{"formula": "gaseous RhBr3⁻", "case": "quartet, anion of: rhodium tribromide", "xc": "ωB97X-D3(BJ)", "remark": "a ground state's spin is unsure", "Rh-Br distance (center to ligand) [Å]": 2.464, "Br-Rh-Br angle [degrees]": 120}